crystal	system	theory	Bader charge of reacting F (TS) [e]	Bader charge of reacting H (TS) [e]
bare Mo(110) facet	reaction F* + H* → HF (ligand's removal by adsorbed hydrogen; following HF → F* + H*), 1.12 nm² cell	r2SCAN+rVV10	-0.70	0.22